{"compound": "Li3SbTe3S", "space_group": "R3m", "method": "PBEsol", "density ρ [g/cm3]": 3.502, "mean distance to the closest neighbouring atom [Å]": 2.514, "cell parameter a [Å]": 8.608, "lattice constant c [Å]": 12.36, "average distance from the Sb site to its first coordination shell [Å]": 2.376}
{"compound": "PbTi2HfO6", "space_group": "P4/mmm, no. 123", "method": "PBEsol", "density ρ [g/cm3]": 8.471, "mean distance to the closest neighbouring atom [Å]": 2.070, "cell parameter a [Å]": 3.733, "lattice constant c [Å]": 8.123, "mean distance d_avg of the 12 nearest atoms from the Pb site [Å]": 3.009}
{"compound": "YScGa2N4", "space_group": "Cm, no. 8", "method": "r2SCAN", "density ρ [g/cm3]": 5.881, "mean distance to the closest neighbouring atom [Å]": 2.103, "cell parameter a [Å]": 10.46, "lattice constant b [Å]": 3.124, "lattice constant c [Å]": 5.715, "lattice angle β of the conventional cell [°]": 95.47}
{"compound": "cubic TaN", "method": "PBEsol", "density ρ [g/cm3]": 15.47, "mean distance to the closest neighbouring atom [Å]": 2.187, "cell parameter a [Å]": 4.374, "mean distance d_avg of the 6 nearest atoms from the Ta site [Å]": 2.187, "measured": "density 15.6 g/cm³ (δ, fcc), a = 4.323 Å (cubic, combustion-synthesized powder)"}